{"formula": "asymmetric 51.7° grain boundary (6 -8 5)/(2 0 -1) (Σ25) in bcc Mo", "xc": "DFT-r2SCAN", "interfacial excess volume per unit area [Å]": 0.22, "minimum Mo-Mo distance [Å]": 2.49}
{"formula": "asymmetrical 37° grain boundary (1̄ 1̄ 2 1)/(1̄ 1 0 0) of hcp Ru", "xc": "DFT-r2SCAN", "interfacial excess volume per unit area [Å]": 0.32, "minimum Ru-Ru distance [Å]": 2.35}
{"formula": "asymmetric 48.2° grain boundary (5 -7 1)/(-1 -1 1) (Σ15) in fluorite CoSi2", "xc": "DFT-r2SCAN", "interfacial excess volume per unit area [Å]": 0.05, "minimum Si-Si distance [Å]": 2.31, "minimum Si-Co distance [Å]": 2.17, "minimum Co-Co distance [Å]": 2.63}
{"formula": "asymmetric 48.6° grain boundary (2 -5 0)/(-14 -1 8) (Σ87) in CsCl-type NiAl", "xc": "DFT-r2SCAN", "interfacial excess volume per unit area [Å]": 0.38, "minimum Al-Al distance [Å]": 2.49, "minimum Al-Ni distance [Å]": 2.24, "minimum Ni-Ni distance [Å]": 2.34}
{"formula": "asymmetric 44.4° grain boundary (1 -11 5)/(-1 -1 1) (Σ21) in fluorite PtAl2", "xc": "DFT-r2SCAN", "interfacial excess volume per unit area [Å]": -0.29, "minimum Al-Al distance [Å]": 2.62, "minimum Al-Pt distance [Å]": 2.42, "minimum Pt-Pt distance [Å]": 2.84}